Formula  System  Functional  Ground-state Bader charge of O [e]  Change in O Bader charge relative to the perfect crystal [e]
monoclinic HfO2  H_i–Sc_Hf pair, charge 0, atom: O with 1 H at 0.99 Å, 2 Hf at 2.16 to 2.24 Å and 1 Sc at 2.19 Å, 1.0 Å from the defect  r²SCAN  -1.36  -0.07